DFT results

Q: What does r²SCAN+rVV10 give for a 4-atom W cluster on the bare, p(2×2)-reconstructed Si(100) surface with buckled dimers (remark: this method missed its lab check; reactions weren't searched for, so a lower one may exist)?
A: The energy difference E(surface bonds broken) − E(lowest intact form) is -0.37 eV.

Task: estimate the r²SCAN+rVV10 result for Ni_4 on low-temperature (α) cristobalite SiO2(101), 4.9 F·nm⁻² (remark: this method missed its lab check; reactions weren't searched for, so a lower one may exist).
Answer: energy difference E(surface bonds broken) − E(lowest intact form) 0.07 eV